1. BeZnS₂ in P4̄m2, tetragonal, P substitutional on S, 1/16 substitution: HSE06 calculated largest eigenvalue gap in the neighborhood of the Fermi level 2.307 eV, calculated gap between the highest occupied and lowest unoccupied levels 1.050 eV, net spin magnetisation per cell 1 μ_B, maximum local spin moment 0.311 μ_B
2. ordered SnSe₁.₅Te₀.₅ in Pm, monoclinic, Al substitutional on Sn (next to 5 Se and 1 Te), 1/8 substitution: rVV10 (remark: doubtful: it relaxed to a cell whose proportions differ from the given one's by over 8%) substitutional energy -0.58 eV
3. WRhPtNi in I-4m2: r2SCAN density of states N(E) averaged over approximately E_F ± 0.2 eV 0.590 states/eV per atom, average band velocity magnitude at E_F 4.291 10⁵ m/s
4. (100)-oriented MoRh₄Pt₄ surface in I4/mmm, tetragonal, thickness t = 8.2 Å: SevenNet-0 (machine-learned potential) E_surf 1.70 J m-2